Simulation summary

r2SCAN predicts that FeSi-type OsSi has a κ_lat along the a axis at 300 K from the phonon Boltzmann equation in r2SCAN of 18.08 W/m·K, a κph(300 K) parallel to b from the Peierls–Boltzmann equation at the r²SCAN level of 18.08 W/m·K, a lattice thermal conductivity κL in the c direction at 300 K from the phonon BTE with the r2SCAN functional of 18.08 W/m·K, a r2SCAN BTE mean free path Λ50 at 50% thermal conductivity accumulation at 300 K of 54.5 nm, a direction-averaged phonon thermal conductivity of the isotopically pure crystal at 300 K from the Boltzmann transport equation with r2SCAN of 18.40 W/m·K and a fractional four-phonon contribution to the inverse lifetime of heat-carrying phonons at 300 K from Boltzmann transport theory at the r2SCAN level of 4.4 %.
r²SCAN+rVV10 predicts that Sr₃Si₂As₄ in C2/c has a κ_lat along the a axis at 300 K from the phonon Boltzmann equation in r2SCAN of 3.70 W/m·K, a κph(300 K) parallel to b from the Peierls–Boltzmann equation at the r²SCAN level of 3.09 W/m·K, a lattice thermal conductivity κL in the c direction at 300 K from the phonon BTE with the r2SCAN functional of 3.65 W/m·K, a r2SCAN BTE mean free path Λ50 at 50% thermal conductivity accumulation at 300 K of 33.4 nm, a direction-averaged phonon thermal conductivity of the isotopically pure crystal at 300 K from the Boltzmann transport equation with r2SCAN of 3.66 W/m·K and a fractional four-phonon contribution to the inverse lifetime of heat-carrying phonons at 300 K from Boltzmann transport theory at the r2SCAN level of 7.0 %.